DFT results

formula; space group; case; functional; density of electronic states g(E) within roughly 0.4 eV on either side of the Fermi level [states/eV per atom]
monoclinic NbTaHf2C4; C2/m, #12; neutral V(Hf) (site 3 of 3), 32 atoms per supercell; PBEsol; 0.235
Ta; Im-3m; W substituting for Ta, 1 in 32; revPBE; 1.241
Ti2CN; C2/m; O substituting for N, 12.5% O; r2SCAN+D3(BJ)-ATM; 0.316
trigonal CrMoNb3N5; P3m1, #156; S(N) (site 3 of 5), 20% S doping; r2SCAN; 0.581